Calculated properties

compound & symmetry & case & method & remark & result \\
\hline
zinc blende cadmium(II) telluride & - & F_i migration, path: the lowest for long-range travel, charge -1 & r2SCAN meta-GGA & not checked against measurements & Em(ΔV/V0 = -1.5%, hydrostatic strain) 0.956 eV; Em(ΔV/V0 = +1.5%, hydrostatic strain) 0.980 eV; diffusion barrier with -2% equibiaxial strain applied in the (001) plane (most favourable orientation) 0.902 eV; diffusion barrier with +2% equibiaxial strain applied in the (001) plane (most favourable orientation) 0.904 eV; Em under [110] uniaxial stress at -1% strain (most favourable orientation) 0.953 eV; Em under [110] uniaxial stress at +1% strain (most favourable orientation) 0.928 eV \\
wurtzite beryllia & - & Au_i migration, path: the lowest for long-range travel within one plane, charge +1 & r2SCAN meta-GGA & a rival form or path lies close; not checked against measurements & Em(ΔV/V0 = -1.5%, hydrostatic strain) 1.232 eV; Em(ΔV/V0 = +1.5%, hydrostatic strain) 1.148 eV; activation energy for migration under +2% biaxial strain in the (001) plane 1.331 eV; Em under [100] uniaxial stress at -1% strain (most favourable orientation) 1.195 eV; Em under [100] uniaxial stress at +1% strain (most favourable orientation) 1.230 eV \\
cubic Sc2O3 & Ia-3 & Sn migration by the interstitial mechanism, path: the lowest for long-range travel, charge +4 & r2SCAN meta-GGA & a rival form or path lies close; not checked against measurements & Em(ΔV/V0 = -1.5%, hydrostatic strain) 2.676 eV; Em(ΔV/V0 = +1.5%, hydrostatic strain) 2.345 eV; diffusion barrier with -2% equibiaxial strain applied in the (001) plane (most favourable orientation) 2.631 eV; diffusion barrier with +2% equibiaxial strain applied in the (001) plane (most favourable orientation) 2.082 eV; Em under [110] uniaxial stress at -1% strain (most favourable orientation) 2.522 eV; Em under [110] uniaxial stress at +1% strain (most favourable orientation) 2.427 eV \\